Simulation summary

rev-vdW-DF2//r2SCAN+rVV10 gives an inhibitor layer of CF3C2H4SH (bound by CF3C2H4SH → C3H4SF3* + ½ H2) on bare Ru(0001) surface (surface cell area 1.57 nm²) (remark: r2SCAN+rVV10 missed its lab check on layers' densities and losses) a reaction energy per added molecule (from 3.8 to 4.4 per nm²) of -2.12 eV, a reaction energy per added molecule (from 4.4 to 5.1 per nm²) of -1.22 eV, a reaction energy per added molecule (from 5.1 to 5.7 per nm²) of -1.03 eV and a reaction energy per added molecule (from 5.7 to 6.3 per nm²) of 1.43 eV.
optB88-vdW//r2SCAN+rVV10 gives an inhibitor layer of (diethylamino)trimethylsilane (bound by SiMe3(NEt2) → C4H10N* + SiC3H9*) on bare Mo(110) surface (surface cell area 1.54 nm²) (remark: r2SCAN+rVV10 missed its lab check on layers' densities and losses) a reaction energy per added molecule (from 0 to 0.7 per nm²) of -2.40 eV, a reaction energy per added molecule (from 0.7 to 1.3 per nm²) of -2.36 eV and a reaction energy per added molecule (from 1.3 to 2 per nm²) of 0.88 eV.
rev-vdW-DF2//r2SCAN+rVV10 gives an inhibitor layer of hexamethyldisilazane (bound by SiMe3(NHSiMe3) + H* → SiC3H9* + SiC3H11N) on amorphous Al<sub>2</sub>O<sub>3</sub> surface bearing 7.2 OH groups per nm² (surface cell area 1.11 nm²) (remark: r2SCAN+rVV10 missed its lab check on layers' densities and losses; one patch of a glass that a learned potential made; the slab has a lower form; this layer may not form) a reaction energy per added molecule (from 0 to 0.9 per nm²) of -0.84 eV, a reaction energy per added molecule (from 0.9 to 1.8 per nm²) of -0.84 eV, a reaction energy per added molecule (from 1.8 to 2.7 per nm²) of -0.68 eV and a reaction energy per added molecule (from 2.7 to 3.6 per nm²) of 0.00 eV.
r2SCAN+rVV10 on rev-vdW-DF2 geometries predicts that an ordered monolayer of the carboxylic acid C11H5F17O2 (R-COOH → RCOO* + ½ H2, R = 1H,1H,2H,2H-perfluorodecyl) on pristine W(110) (remark: not checked against measurements; a small difference, which magnifies errors) has a reaction energy per added molecule (on going from 2.36 to 2.83 per nm², negative if favourable) of -2.8 eV.
optB88-vdW//r2SCAN+rVV10 gives an inhibitor layer of imidazole (bound by imidazole → C3H3N2* + ½ H2) on bare (100) face of TiN (surface cell area 1.78 nm²) (remark: r2SCAN+rVV10 missed its lab check on layers' densities and losses) a reaction energy per added molecule (from 3.9 to 4.5 per nm²) of -0.20 eV.
rev-vdW-DF2 predicts that an ordered monolayer of the thiol C2H6S (R-SH → RS* + ½ H2, R = ethyl) on pristine Ni(111) (remark: not checked against measurements; a small difference, which magnifies errors) has a reaction energy per added molecule (on going from 3.85 to 4.81 per nm², negative if favourable) of -1.7 eV and a reaction energy per added molecule (on going from 4.81 to 5.50 per nm², negative if favourable) of -1.8 eV.
optB88-vdW//r2SCAN+rVV10 predicts that an inhibitor layer of trimethylamine (bound by NMe3 → C3H8N* + ½ H2) on bare Cu(111) (1.48 nm² cell) (remark: r2SCAN+rVV10 missed its lab check on layers' densities and losses; the full layer is unfavourable at 200 °C and 100 Pa; this layer may not form) has a reaction energy per added molecule (from 2 to 2.7 per nm²) of 0.45 eV and a reaction energy per added molecule (from 2.7 to 3.4 per nm²) of 0.96 eV.
optB88-vdW on rev-vdW-DF2 geometries predicts that an ordered monolayer of the thiol C4H10S (R-SH → RS* + H*, R = butyl, H* on a surface anion) on unmodified HfO<sub>2</sub>(001) in the monoclinic phase (remark: not checked against measurements; a small difference, which magnifies errors) has a reaction energy per added molecule (on going from 2.53 to 3.79 per nm², negative if favourable) of -1.8 eV.
rev-vdW-DF2 gives an ordered monolayer of the sulfonic acid C12H26O3S (R-SO3H → RSO3* + H*, R = dodecyl, H* on a surface anion) on unmodified ZrO<sub>2</sub>(-111) in the monoclinic phase (remark: not checked against measurements; a small difference, which magnifies errors) a reaction energy per added molecule (on going from 2.25 to 4.51 per nm², negative if favourable) of -2.3 eV.
HSE06-D3(BJ)//r2SCAN+rVV10 gives an inhibitor layer of butylphosphonic acid (bound by BuPO3H2 + OH* → PC4H10O3* + H2O) on W native oxide, modeled as a-WO<sub>3</sub> with 4.1 OH/nm² (surface cell area 1.46 nm²) (remark: r2SCAN+rVV10 missed its lab check on layers' densities and losses; one patch of a glass that a learned potential made) a reaction energy per added molecule (from 0 to 0.7 per nm²) of -1.25 eV.
rev-vdW-DF2//r2SCAN+rVV10 gives an inhibitor layer of (dimethylamino)trimethylsilane (bound by SiMe3(NMe2) → SiC5H14N* + H*) on bare Si-Co-Si-terminated CoSi<sub>2</sub>(111) surface (surface cell area 1.10 nm²) (remark: r2SCAN+rVV10 missed its lab check on layers' densities and losses) a reaction energy per added molecule (from 0 to 0.9 per nm²) of -0.90 eV, a reaction energy per added molecule (from 0.9 to 1.8 per nm²) of -0.73 eV, a reaction energy per added molecule (from 1.8 to 2.7 per nm²) of -0.42 eV and a reaction energy per added molecule (from 2.7 to 3.6 per nm²) of 0.92 eV.
r2SCAN+rVV10 on rev-vdW-DF2 geometries gives an ordered monolayer of the phosphonic acid C4H11O3P (R-PO(OH)2 → RPO3H* + ½ H2, R = butyl) on pristine Ag(111) (remark: not checked against measurements; a small difference, which magnifies errors) a reaction energy per added molecule (on going from 3.47 to 3.97 per nm², negative if favourable) of -2.0 eV and a reaction energy per added molecule (on going from 3.97 to 4.63 per nm², negative if favourable) of -1.1 eV.
ωB97M-V//r2SCAN+rVV10 predicts that an inhibitor layer of pyrrole (bound by pyrrole → C4H4N* + H*, opening a bond of the surface) on NH<sub>2</sub>/NH-terminated amorphous Si<sub>3</sub>N<sub>4</sub> (4.3 NH<sub>2</sub>/nm², 4.3 NH/nm²) (surface cell area 1.16 nm²) (remark: r2SCAN+rVV10 missed its lab check on layers' densities and losses; one more molecule would fit; one patch of a glass that a learned potential made; sensitive to the site; the slab has a lower form; this layer may not form) has a reaction energy per added molecule (from 0.9 to 1.7 per nm²) of -1.18 eV and a reaction energy per added molecule (from 1.7 to 2.6 per nm²) of -0.02 eV.
HSE06-D3(BJ)//r2SCAN+rVV10 predicts that an inhibitor layer of pyrrole (bound by pyrrole + OH* → C4H4N* + H2O) on amorphous SiO<sub>2</sub> surface bearing 4.1 OH groups per nm² (surface cell area 1.45 nm²) (remark: r2SCAN+rVV10 missed its lab check on layers' densities and losses; one patch of a glass that a learned potential made; the full layer is unfavourable at 200 °C and 100 Pa; the slab has a lower form; this layer may not form) has a reaction energy per added molecule (from 2.1 to 2.8 per nm²) of 0.70 eV and a reaction energy per added molecule (from 2.8 to 3.4 per nm²) of 1.06 eV.
r2SCAN+rVV10 gives an inhibitor layer of acetic acid (bound by AcOH + OH* → C2H3O2* + H2O) on amorphous TiO<sub>2</sub> surface bearing 4.1 OH groups per nm² (surface cell area 1.46 nm²) (remark: this method missed its lab check on layers' densities and losses; one patch of a glass that a learned potential made) a reaction energy per added molecule (from 0 to 0.7 per nm²) of -0.78 eV, a reaction energy per added molecule (from 0.7 to 1.4 per nm²) of -0.39 eV, a reaction energy per added molecule (from 1.4 to 2 per nm²) of -0.17 eV, a reaction energy per added molecule (from 2 to 2.7 per nm²) of -0.20 eV, a reaction energy per added molecule (from 2.7 to 3.4 per nm²) of -0.12 eV and a reaction energy per added molecule (from 3.4 to 4.1 per nm²) of 0.03 eV.
r2SCAN+rVV10 predicts that an inhibitor layer of aniline (bound by aniline → C6H6N* + H*, opening a bond of the surface) on Si(100)-(2×1), with one NH2 and one H on each dimer, and every NH2 on the same side of the row (1.18 nm² cell) (remark: this method missed its lab check on layers' densities and losses; this layer may not form) has a reaction energy per added molecule (from 0 to 0.8 per nm²) of -0.72 eV, a reaction energy per added molecule (from 0.8 to 1.7 per nm²) of -0.92 eV, a reaction energy per added molecule (from 1.7 to 2.5 per nm²) of -0.56 eV and a reaction energy per added molecule (from 2.5 to 3.4 per nm²) of 0.11 eV.
RPBE//r2SCAN+rVV10 predicts that an inhibitor layer of aniline (bound by aniline → C6H6N* + ½ H2) on bare Co(0001) (1.47 nm² cell) (remark: r2SCAN+rVV10 missed its lab check on layers' densities and losses) has a reaction energy per added molecule (from 0 to 0.7 per nm²) of 0.60 eV, a reaction energy per added molecule (from 0.7 to 1.4 per nm²) of 0.94 eV, a reaction energy per added molecule (from 1.4 to 2 per nm²) of 1.26 eV and a reaction energy per added molecule (from 2 to 2.7 per nm²) of 1.05 eV.